{"compound": "c-elemental silicon", "system": "interstitial titanium atom (Tiᵢ), charge +2, spin 1, about C3v symmetry, nucleus: Si with 4 Si at 2.34 to 2.36 Å, 4.82 Å from the atom with the most spin, mean of 3 alike", "method": "DD-PBE0 on HSE06 geometries", "remark": "the isotropic part lacks core polarization", "Fermi-contact hyperfine coupling a for silicon-29 [MHz]": -11.4, "b(²⁹Si) (A∥ = a + 2b) [MHz]": -0.72}
{"compound": "4H-carborundum", "system": "complex formed by a phosphorus-for-silicon substitution and a carbon vacancy (P_{Si}–V_{C}), 4H polytype, charge 0, spin 1/2, on the quasi-cubic site of C and the quasi-cubic site of Si, about Cs symmetry, nucleus: Si with 4 C at 1.88 to 1.89 Å, 3.06 Å from the atom with the most spin, mean of 2 alike", "method": "HSE", "remark": "the isotropic part lacks core polarization", "Fermi-contact hyperfine coupling a for silicon-29 [MHz]": -30.5, "b(²⁹Si) (A∥ = a + 2b) [MHz]": -2.26}